First-principles data

compound  symmetry  system  functional  remark  calculated VBM–CBM gap [eV]
TiCoPtGa  I-4m2  (100) surface, 9.6 Å film  GGA-PBEsol  -  0.00
Al3Ni5(100) surface  Pbam  thickness t = 9.9 Å  HSE  -  0.00
IrCo2NiGa4  R-3m  (10-10) surface, 3.6 Å film  r2SCAN+rVV10  -  0.00
Ga2MnO4(010) surface  C2/m  thickness t = 7.5 Å  HSE  not the ground state  2.41
CrAs2  Cmc21  (010) surface, 17.0 Å film  MS-B86bl  -  0.00
BiAu2Sr2(110) surface  Cmmm  thickness t = 4.5 Å  HSE  -  0.00
Au4Y2Mg3  -  thin (10-10)-oriented layer, roughly 8 angstroms thick, using the ordered phase's crystallographic axes, outermost gold atoms replaced by copper  r²SCAN  -  0.00
Ge2SbTe4(110) surface  C2/m  thickness t = 7.8 Å  HSE  -  0.00
GaCoTi2(110) surface  P4/mmm  thickness t = 3.9 Å  HSE  -  0.00
NbTi2Ge2(100) surface  P4/mbm  thickness t = 6.8 Å  r²SCAN  -  0.00
GaNb4C2P(11-20) surface  P-6m2  thickness t = 6.4 Å  HSE  -  0.00
SrAgCrTe3  P21/m  -  optB88-vdW  -  0.00
PdHf2Si2(010) surface  C2/m  thickness t = 7.8 Å  r²SCAN  -  0.00
Cu5Au4Ni(110) surface  P4/mmm  thickness t = 4.1 Å  HSE  -  0.00
BiSb3P4S4  P1  -  r2SCAN+rVV10  -  1.01
MoV2Si2  P4/mbm  -  GGA-PBEsol  -  0.00